Calculated properties

* MoSe2, sheet, on the lattice of NbSe2: GGA-PBE ionization energy 5.36 eV
* CdI2, two-dimensional structure, strained -1% along both in-plane axes: GGA-PBE ionization energy 6.34 eV